DFT results

| Formula | Space group | Case | Method | Remark | Result |
|---|---|---|---|---|---|
| Sr3V2O8 | R-3m | electrons | r2SCAN + SOC | - | Seebeck coefficient α for a doping density of 1e+18/cm³ at 900 K -809 μV K⁻¹; Seebeck coefficient α for a doping density of 1e+19/cm³ at 900 K -611 μV K⁻¹; Seebeck coefficient α for a doping density of 1e+20/cm³ at 900 K -413 μV K⁻¹; Seebeck coefficient α for a doping density of 1e+21/cm³ at 900 K -216 μV K⁻¹ |
| CaTeO3 | P21 | - | DFT (r2SCAN) | - | root mean square displacement (RMSD) of Ca along the crystallographic a axis at 298 K 0.123 angstrom; Ca rms displacement from equilibrium along b, ⟨u_b²⟩^(1/2), at 298 K 0.096 angstrom; √⟨u_c²⟩ of Ca at 298 K 0.096 angstrom; root mean square displacement (RMSD) of Te along the crystallographic a axis at 298 K 0.113 angstrom; Te rms displacement from equilibrium along b, ⟨u_b²⟩^(1/2), at 298 K 0.101 angstrom; √⟨u_c²⟩ of Te at 298 K 0.099 angstrom |
| MnO4Ta | C2/m, no. 12 | - | r2SCAN+U | - | average on-site force constant of Mn 297 N/m; average on-site force constant of Ta 576 N/m; average on-site force constant of O 238 N/m |
| AgCuPSe4 | I-4, no. 82 | - | r2SCAN+rVV10 | without LO-TO splitting | ω_max(Γ) 408 cm-1 |
| IrNbSn | F-43m, no. 216 | - | DFT (r2SCAN) | signs depend on the cell's orientation | NLO coefficient d14 144 pm/V |
| C7Y4 | P21/c, no. 14 | - | DFT (r2SCAN) | may be too low, without LO-TO splitting | ω_max 1801 cm-1 |
| CH4CsN3 | Pnma | holes | HSE06 + SOC | - | (S²σ/τ)_max at room temperature 9.1 ×10¹⁰ W/(m K² s); (S²σ/τ)_max at T = 600 K 17 ×10¹⁰ W/(m K² s); (S²σ/τ)_max at T = 900 K 19 ×10¹⁰ W/(m K² s) |
| BaLu2O4 | Pnma | - | DFT (r2SCAN) | - | percent change in lattice parameter a per 1% change in volume 0.39; percent change in lattice parameter b per 1% change in volume 0.28; percent c-axis strain at 1% volumetric strain 0.33 |
| Hf2N2S | P63/mmc, no. 194 | - | DFT (r2SCAN) | - | ω_max 722 cm-1; highest LO phonon frequency at Γ 699 cm-1; average phonon wavenumber 339 cm-1; Debye temperature from the mean lattice vibrational frequency 651 K; largest gap in the phonon spectrum 102 cm-1; E_ZPE 63.1 meV per atom |
| epsilon-O5PV | Cc, no. 9 | - | DFT (r2SCAN) | - | mean vibrational wavenumber of the V sublattice 369 cm-1; mean vibrational wavenumber of the P sublattice 629 cm-1; mean vibrational wavenumber of the O sublattice 507 cm-1 |
| ZnIn2Te2Se2 | C2 | - | r2SCAN+rVV10 and r2SCAN | - | effective LO phonon energy ħω_LO 23 meV |
| Ba2BiFeS5 | Pnma, no. 62 | T/K = 600 | r2SCAN+rVV10 | - | lattice thermal conductivity κ_L in the a direction 0.77 W m-1 K-1; lattice thermal conductivity κ_l in the b direction 0.92 W m-1 K-1; lattice thermal conductivity along the c axis 0.67 W m-1 K-1 |
| Pt4Sb4Zr3 | I-42m, no. 121 | T/K = 600 | DFT (r2SCAN) | - | lattice thermal conductivity κ_L in the a direction 4.0 W m-1 K-1; lattice thermal conductivity κ_l in the b direction 4.0 W m-1 K-1; lattice thermal conductivity along the c axis 3.7 W m-1 K-1 |
| Al5P3Se3 | Pmm2, no. 25 | - | r2SCAN + SOC | - | intrinsic carrier concentration n_i at T = 600 K 4.3e+14 cm^-3; intrinsic carrier concentration n_i at T = 900 K 4.5e+16 cm^-3 |
| CaGeO8P2 | C2/c, no. 15 | - | DFT (r2SCAN) | - | average linear CTE at 1000 K 12.1 ×10⁻⁶ K⁻¹ |
| Cs2PtH6 | Fm-3m | holes | r2SCAN + SOC | - | Seebeck coefficient α for a doping density of 1e+18/cm³ at room temperature 719 μV K⁻¹; Seebeck coefficient α for a doping density of 1e+19/cm³ at room temperature 521 μV K⁻¹; Seebeck coefficient α for a doping density of 1e+20/cm³ at room temperature 324 μV K⁻¹; Seebeck coefficient α for a doping density of 1e+21/cm³ at room temperature 140 μV K⁻¹ |